Computed values

compound; symmetry; theory; ΔHf [eV atom⁻¹]
Ta3W2N5; P-6m2; DFT (r2SCAN); -0.84